DFT results

Task: estimate the r2SCAN+rVV10 with HSE06 band edges result for P-3m1 CaZn2As2(10-11) on P42/mnm MnF2(100).
Answer: valence-band offset (CaZn2As2 minus MnF2) 2.76 eV and conduction-band offset (CaZn2As2 minus MnF2) -0.84 eV